DFT results

compound	symmetry	case	method	remark	result
Fe₉Hf₂Sc	R3̄m, No. 166	-4.5% uniaxial deformation along [0001]	vdW-DF2	-	average DOS within approximately ±0.4 eV of the Fermi level 1.163 states/eV per atom; spin polarization around the Fermi energy -10.09 %; highest spin magnetic moment among all atomic sites 1.651 μ_B
Ge₁₀PbSn₅	P3m1, No. 156	under biaxial strain of +2% in the (0001) plane	PBEsol+SOC	-	average DOS within approximately ±0.4 eV of the Fermi level 0.140 states/eV per atom
Mn₄Pt₇	P1̄, No. 2	-	DFT-r2SCAN	not the ground state; doubtful: the average over energy may be far from the value at the Fermi level itself, and can even change the other way	average DOS within approximately ±0.4 eV of the Fermi level 0.570 states/eV per atom
AlGa₂N₂Sb	P6₃mc, No. 186	at 1 GPa	vdW-DF-cx	doubtful	average DOS within approximately ±0.4 eV of the Fermi level 0.192 states/eV per atom
Bi₂O₆Ru	C2/m, No. 12	under biaxial strain of +1.6% in the (100) plane	DFT-r2SCAN	-	average DOS within approximately ±0.4 eV of the Fermi level 0.297 states/eV per atom; strain-induced change in total energy 4.720 meV per atom; mean in-plane stress σ_∥ (positive = tensile) 3.699 GPa
In4NP2Sb	P3m1	P3m1 order with 40% unlike pairs	DFT-r2SCAN	-	average DOS within approximately ±0.4 eV of the Fermi level 0.102 states/eV per atom
CGe₁₃Si₂	P3m1, No. 156	+2% equibiaxial strain in (0001), other strain components zero	rMS-RPBEl	-	average DOS within approximately ±0.4 eV of the Fermi level 0.066 states/eV per atom
Ag₂BiGaSe₄	P1, No. 1	ordered P1 structure	DFT-PBEsol	-	average DOS within approximately ±0.4 eV of the Fermi level 0.239 states/eV per atom; ΔE relative to the C2/m configuration 2.318 meV per atom
CoPd2Ni9	I4/mmm	I4/mmm order with 67% unlike pairs	BEEF-vdW	-	average DOS within approximately ±0.4 eV of the Fermi level 1.417 states/eV per atom; spin polarization around the Fermi energy -70.40 %; highest spin magnetic moment among all atomic sites 1.843 μ_B
MnPd2Pt9	P4/mmm	-	AM05	-	average DOS within approximately ±0.4 eV of the Fermi level 1.299 states/eV per atom; spin polarization around the Fermi energy 11.11 %; highest spin magnetic moment among all atomic sites 3.685 μ_B
Au₃Fe₂Ge	P6₃/mmc, No. 194	-	r2SCAN-L	-	average DOS within approximately ±0.4 eV of the Fermi level 0.735 states/eV per atom; spin polarization around the Fermi energy -58.23 %; highest spin magnetic moment among all atomic sites 3.105 μ_B
CaCu₂O₃	Pmmn, No. 59	under biaxial strain of -1% in the (001) plane	optB86b-vdW	-	average DOS within approximately ±0.4 eV of the Fermi level 0.283 states/eV per atom
orthorhombic CMo₂	-	-	LAK	-	average DOS within approximately ±0.4 eV of the Fermi level 0.536 states/eV per atom
Ge₃Lu₄	I4̄3d, No. 220	at 1.5 GPa	DFT-r2SCAN	doubtful: the average over energy may be far from the value at the Fermi level itself, and can even change the other way	average DOS within approximately ±0.4 eV of the Fermi level 0.330 states/eV per atom
Ti4Se6TeS	P1	on the lattice of Mo4Se6TeS	rev-vdW-DF2	-	average DOS within approximately ±0.4 eV of the Fermi level 0.355 states/eV per atom
Al₃IrTa₂	P6₃/mmc, No. 194	at 4 GPa	DFT-HSE06	-	average DOS within approximately ±0.4 eV of the Fermi level 0.384 states/eV per atom
Co₈Ga₄NbTa₃	Pm3̄m, No. 221	NM calculation	MS-B86bl	-	average DOS within approximately ±0.4 eV of the Fermi level 1.065 states/eV per atom
S₅Sn₄Te₃	P3m1, No. 156	-	HSE06+D3(BJ)	-	average DOS within approximately ±0.4 eV of the Fermi level 0.174 states/eV per atom
MnScSe₃	Pnma, No. 62	-	DFT-r2SCAN	-	average DOS within approximately ±0.4 eV of the Fermi level 0.267 states/eV per atom; spin polarization around the Fermi energy 88.51 %; highest spin magnetic moment among all atomic sites 3.924 μ_B
tetragonal Ba₂Cu₃O₆Y	P4/mmm, No. 123	-	DFT-PBEsol	doubtful	average DOS within approximately ±0.4 eV of the Fermi level 0.385 states/eV per atom
Co₄GeLa₂N₂Si	Amm2, No. 38	(010)-layered antiferromagnetic order	DFT-PBEsol	-	average DOS within approximately ±0.4 eV of the Fermi level 0.845 states/eV per atom; highest spin magnetic moment among all atomic sites 0.000 μ_B; energy difference ΔE relative to the calculation started from ferromagnetic (FM) order 4.34 meV per Co atom
CsVAs2Se7	C2	-	OFR2	-	average DOS within approximately ±0.4 eV of the Fermi level 0.273 states/eV per atom
MnPtS₂	R3̄m, No. 166	in the ferromagnetic phase	DFT-r2SCAN	-	average DOS within approximately ±0.4 eV of the Fermi level 0.439 states/eV per atom; spin polarization around the Fermi energy -1.40 %; highest spin magnetic moment among all atomic sites 2.164 μ_B
Ba₃FeO₆Sb₂	P3̄m1, No. 164	-	WC	-	average DOS within approximately ±0.4 eV of the Fermi level 0.445 states/eV per atom; spin polarization around the Fermi energy -51.33 %; highest spin magnetic moment among all atomic sites 3.638 μ_B